[G0W0 from r²SCAN, with spin-orbit coupling where it matters, at 300 K] chalcopyrite ZnSiAs2: DOS mass of holes m_dh from G0W0 quasiparticle bands = 0.33 m_0
[G0W0 from r²SCAN, with spin-orbit coupling where it matters, at 300 K] ilmenite-type ZnTiO3 (R-3): DOS mass of holes m_dh from G0W0 quasiparticle bands = 6.17 m_0
[G0W0 from r²SCAN, with spin-orbit coupling where it matters, at 300 K] Ra2HfTiO6 (radium hafnium titanium oxide) (Fm-3m): DOS mass of holes m_dh from G0W0 quasiparticle bands = 2.45 m_0
[G0W0 from r²SCAN, with spin-orbit coupling where it matters, at 300 K] Tl2Si2O5 (Pbcn), start: r²SCAN, carriers: holes: DOS mass of holes m_dh from G0W0 quasiparticle bands = 1.18 m_0
[G0W0 from r²SCAN, with spin-orbit coupling where it matters, at 300 K] Mg2InSbTe2 (P3m1), start: r²SCAN, carriers: holes: DOS mass of holes m_dh from G0W0 quasiparticle bands = 0.52 m_0
[G0W0 from r²SCAN, with spin-orbit coupling where it matters, at 300 K] ScSbO3 (R-3), start: r²SCAN, carriers: holes: DOS mass of holes m_dh from G0W0 quasiparticle bands = 1.65 m_0
[G0W0 from r²SCAN, with spin-orbit coupling where it matters, at 300 K] BiMgCdAlTe2 (Imm2): DOS mass of holes m_dh from G0W0 quasiparticle bands = 1.18 m_0
[G0W0 from r²SCAN, with spin-orbit coupling where it matters, at 300 K] In3AlP4 (indium aluminum phosphide) (P-43m): DOS mass of holes m_dh from G0W0 quasiparticle bands = 1.31 m_0
[G0W0 from r²SCAN, with spin-orbit coupling where it matters, at 300 K] Ga2GeTe (Pmn2_1), start: r²SCAN, carriers: holes: DOS mass of holes m_dh from G0W0 quasiparticle bands = 0.67 m_0
[G0W0 from r²SCAN, with spin-orbit coupling where it matters, at 300 K] pyrochlore Ca2Ta2O7: DOS mass of holes m_dh from G0W0 quasiparticle bands = 4.15 m_0
[G0W0 from r²SCAN, with spin-orbit coupling where it matters, at 300 K] Ga7AlSb4As4 (P2): DOS mass of holes m_dh from G0W0 quasiparticle bands = 0.40 m_0